diamond-cubic Ge (space group Fd-3m), Al on Ge's site next to S on Ge's site, in its lowest form at each charge by HSE => lowest principal elastic dipole moment at charge 0 (positive sign: defect expands the lattice) -1.9 eV, second-largest principal component of the elastic dipole tensor for charge state 0 (positive if the defect expands the lattice) 4.1 eV, elastic dipole tensor, max. principal value (q = 0, > 0 for expansion) 4.1 eV
gas-phase dissociation RhCp(NCMe) → Rh(NCMe) + Cp, NCMe: acetonitrile by B2GP-PLYP-D3(BJ)//ωB97X-D3(BJ) (remark: not checked against measurements) => bond dissociation energy D_0 3.90 eV
hydroxylated monoclinic ZrO2 (-111) facet with 4.5 μ-OH groups per nm², surface Zr atom (bonded to 6 O, and to O of the adsorbate; 1.6 Å below the adsorbate-free surface's top heavy atom) beside intact adsorbed CO2, adsorption density 0.75 nm⁻² by HSE06 ΔSCF on r²SCAN+rVV10 geometries (remark: its lab check passed, but had no case like this; its calibration, in a metal, may not carry over; a bond of the surface opens; less sure for a transition metal in a compound) => Zr 3d5/2 BE (vs. E_vac of the adsorbate-free surface, one-point calibration to experiment) 186.21 eV
m-HfO2, Al_Hf-Cu_i pair, charge -2, atom: Cu with 3 O at 1.93 to 2.51 Å, 1 Al at 2.56 Å and 3 Hf at 2.56 to 2.75 Å, part of the defect by HSE06 ΔSCF on r²SCAN geometries (remark: such values missed their lab check, which had only other elements) => Cu 2p binding energy minus that of copper substituting for hafnium in charge state -3 1.83 eV
amorphous oxide with a metal composition of In:Ga:Zn = 1:1:4, Ga atom (bonded to 4 O; 2.56 Å from the defect) at interstitial H (charge +1; as a hydroxyl; nearest metals Zn at 2.3 Å, Ga at 2.6 Å, Ga at 2.7 Å, In at 2.9 Å and Zn at 2.9 Å) by r²SCAN (remark: not checked against measurements; a learned potential made the glass; without the cell's charged background, about 0.2 eV higher per unit of positive charge; with the core hole its sign may differ) => initial-state Ga 1s core-level binding energy shift relative to the Ga average in the defect-free film 0.05 eV, defect-induced initial-state shift in the Ga 1s binding energy of the same atom 0.18 eV
product complex of the gas-phase ligand exchange TiHCpCl2 + AlH3 → TiH2CpCl + AlH2Cl, spin-zero state by PBE0-D3(BJ)//ωB97X-D3(BJ) (remark: not checked against measurements) => H_rel (298 K, separated reactants as zero) -150.2 kJ/mol
ordered In0.25Al0.75As (space group P-43m, No. 215), point defect Y_Al, ordered alloy, chemical potentials referenced to the elemental phases by HSE (remark: a hybrid suits this metal reservoir poorly; not checked against measurements) => energy of defect formation with the Fermi level at the gap centre -0.46 eV, stable charge state q at midgap EF 0.00 e, defect formation energy of the 0 charge state for EF at the valence band edge -0.46 eV
Mg6/Al(111), most stable configuration found, no reaction with the surface by r²SCAN+rVV10 (remark: this method missed its lab check) => cluster binding energy per atom vs. separated adatoms on the surface (positive = bound) 0.35 eV, energy to remove one atom from the cluster as an isolated adatom 0.46 eV, excess energy per atom relative to the bulk metal 0.23 eV, Eb = (E_slab + n E_atom − E_cluster/slab)/n 1.58 eV, dissociation energy into adsorbed 4-atom and 2-atom clusters 0.62 eV, dissociation energy into adsorbed 3-atom and 3-atom clusters 0.59 eV